With LAK on r²SCAN geometries, we obtain for an O atom (bonded to 2 In, 1 Ga and 1 Zn; 3.73 Å from the defect) at an O vacancy holding two H (charge +2; as one H on metal and a hydroxyl; the missing O was bonded to 2 Ga and 2 Zn; nearest metals Ga at 1.8 Å, Ga at 1.9 Å, Zn at 2.6 Å, Zn at 3.4 Å and Zn at 3.6 Å) in amorphous InGaZnO4 of low density (5.24 g/cm³) (remark: such values missed their lab check; a learned potential made the glass; includes a lasting rearrangement of the glass) a ¹⁷O quadrupolar coupling constant C_Q of -1.79 MHz.